Within r²SCAN, the (001) surface of V2MoGe6 (C222) (6.6 Å film) is found to have a magnetization M of 0.47 μ_B/atom.
Within rVV10, CrSeBr (Pmmn, No. 59) is found to have a magnetization M of 1.00 μ_B/atom.